DFT results

[r2SCAN+U and HSE06] YBiFe2O6 (R3, no. 146) (remark: signs depend on the cell's orientation): piezoelectric strain coefficient d11 = 3.6 pC/N, piezoelectric strain coefficient d14 = -3.8 pC/N, piezoelectric strain coefficient d15 = 18.4 pC/N, piezoelectric strain coefficient d22 = 2.8 pC/N, piezoelectric strain coefficient d31 = 0.2 pC/N, piezoelectric strain coefficient d33 = 16.2 pC/N
[r2SCAN+rVV10 and r2SCAN] InPSe3S (P1, no. 1) (remark: signs depend on the cell's orientation): piezoelectric strain coefficient d21 = -0.4 pC/N, piezoelectric strain coefficient d22 = 1.1 pC/N, piezoelectric strain coefficient d23 = -0.7 pC/N, piezoelectric strain coefficient d24 = -2.8 pC/N, piezoelectric strain coefficient d25 = 1.5 pC/N, piezoelectric strain coefficient d26 = 0.8 pC/N
[r2SCAN+rVV10 and r2SCAN] In2Se2S (I41md, no. 109) (remark: signs depend on the cell's orientation): piezoelectric strain coefficient d15 = -12.2 pC/N, piezoelectric strain coefficient d31 = -3.3 pC/N, piezoelectric strain coefficient d33 = 4.3 pC/N
[r2SCAN+rVV10 and r2SCAN] Cd2TeS (P-4m2, no. 115) (remark: signs depend on the cell's orientation): piezoelectric strain coefficient d15 = 9.2 pC/N, piezoelectric strain coefficient d31 = 4.1 pC/N
[r2SCAN and HSE06] α-copper(II) iodate (remark: signs depend on the cell's orientation): piezoelectric strain coefficient d34 = 25.7 pC/N, piezoelectric strain coefficient d36 = -4.1 pC/N
[DFT (r2SCAN)] CuGaTeS (Cc) (remark: signs depend on the cell's orientation): piezoelectric strain coefficient d31 = 0.9 pC/N, piezoelectric strain coefficient d32 = -0.9 pC/N, piezoelectric strain coefficient d33 = 0.0 pC/N, piezoelectric strain coefficient d35 = 0.0 pC/N
[DFT (r2SCAN)] CaWON2 (P1, no. 1) (remark: signs depend on the cell's orientation): piezoelectric strain coefficient d31 = 2.6 pC/N, piezoelectric strain coefficient d32 = -7.9 pC/N, piezoelectric strain coefficient d33 = -19.9 pC/N, piezoelectric strain coefficient d34 = 16.2 pC/N, piezoelectric strain coefficient d35 = -21.0 pC/N, piezoelectric strain coefficient d36 = -10.0 pC/N
[DFT (r2SCAN)] Ba2WO3F4 (Cc, no. 9) (remark: signs depend on the cell's orientation): piezoelectric strain coefficient d11 = 4.1 pC/N, piezoelectric strain coefficient d12 = 1.8 pC/N, piezoelectric strain coefficient d13 = -4.4 pC/N, piezoelectric strain coefficient d15 = 7.0 pC/N, piezoelectric strain coefficient d24 = 0.6 pC/N, piezoelectric strain coefficient d26 = -2.1 pC/N
[r2SCAN+U and HSE06] CaFeSn(PO4)3 (R3c) (remark: signs depend on the cell's orientation): piezoelectric strain coefficient d15 = 1.2 pC/N, piezoelectric strain coefficient d22 = -0.1 pC/N, piezoelectric strain coefficient d31 = 0.5 pC/N, piezoelectric strain coefficient d33 = 1.0 pC/N
[DFT (r2SCAN)] Hf2Pd2GaSb (I-42d, no. 122) (remark: signs depend on the cell's orientation): piezoelectric strain coefficient d14 = -4.6 pC/N, piezoelectric strain coefficient d36 = -4.0 pC/N
[DFT (r2SCAN)] LaScMoO6 (P312, no. 149) (remark: signs depend on the cell's orientation): piezoelectric strain coefficient d14 = -19.5 pC/N, piezoelectric strain coefficient d22 = 3.5 pC/N
[DFT (r2SCAN)] Cu2C5NH4SCl (Pc, no. 7) (remark: signs depend on the cell's orientation): piezoelectric strain coefficient d31 = -0.5 pC/N, piezoelectric strain coefficient d32 = 0.7 pC/N, piezoelectric strain coefficient d33 = 2.4 pC/N, piezoelectric strain coefficient d35 = 6.5 pC/N